SiH3Cl adsorbed on the hydroxylated monoclinic ZrO2 (-111) surface (4.5 bridging OH/nm²) (0.75 intact molecules per nm²) was studied in r2SCAN+rVV10 (remark: a bond of the surface opens), where its shortest bond from adsorbate Cl to surface Zr equals 2.82 Å, its shortest bond from adsorbate H to surface Zr equals 2.10 Å, its shortest bond from adsorbate Si to surface O equals 1.79 Å, its shortest hydrogen bond (O-H···Cl, from the surface's H to the acceptor) equals 2.35 Å, its largest change in Si-Cl bond length on adsorption equals 0.321 Å and its largest change in Si-H bond length on adsorption equals 0.164 Å.

Within r2SCAN+rVV10, AlCl3 adsorbed on the clean ZrN(100) surface (0.73 intact molecules per nm²) is found to have a shortest bond from adsorbate Cl to surface Zr of 2.74 Å, a shortest bond from adsorbate Al to surface N of 1.84 Å and a largest change in Al-Cl bond length on adsorption of 0.127 Å.